Computed values

HoAu2 (space group I4/mmm) / r2SCAN / compression modulus: 114 GPa
bcc iron (space group Im-3m) / r2SCAN / compression modulus: 177 GPa [lab value: bulk modulus 170 GPa (α)]
BaSr2AlO4F (space group I4/mcm) / r2SCAN / compression modulus: 100 GPa
GaAl(BO3)2 (space group R-3) / r2SCAN / compression modulus: 221 GPa